## Ag3TaSe4 (P-43m)
r²SCAN+rVV10 results
electrons per atom (filled shells, Ag 4d): 9.7
band centre from the valence band top (filled shells, Ag 4d): -3.91 eV
electrons per atom (filled shells, Ta 5d): 3.9
band centre from the valence band top (filled shells, Ta 5d): -3.08 eV
electrons per atom (filled shells, Se 4p): 4.6
band centre from the valence band top (filled shells, Se 4p): -2.93 eV

## Ni2CuZn (I4/mmm)
r2SCAN meta-GGA results
electrons per atom (filled shells, Ni 3d): 9.0
band centre from the Fermi level (filled shells, Ni 3d): -1.47 eV
electrons per atom (filled shells, Cu 3d): 9.8
band centre from the Fermi level (filled shells, Cu 3d): -2.95 eV
electrons per atom (filled shells, Zn 3d): 10
band centre from the Fermi level (filled shells, Zn 3d): -7.22 eV